compound	space group	system	theory	remark	result
α-cristobalite SiO2(101) with 4.9 single silanols per nm²	-	band of the bend of MoH bonded to three Cl and O (one mode per cell) at the reacting site after the step O-MoCl4* + SiH4 → O-MoHCl3* + SiH3Cl (earlier: MoCl5 binds at O-H and loses Cl as HCl), 1.6 nm² cell	GGA-PBEsol	such values missed their lab check in r2SCAN+rVV10; the product may have lower forms	harm. freq. 802 1/cm
diamond-cubic Ge	Fd-3m	Sn on Ge's site next to interstitial F, at the measured lattice, charge +1, C1 but nearly Cs symmetry, local vibrational mode: the highest of 2, an asymmetric Ge-F-Sn stretch	GGA-PBEsol	-	harmonic wavenumber for a supercell of 64 lattice sites with single-k-point sampling 476 1/cm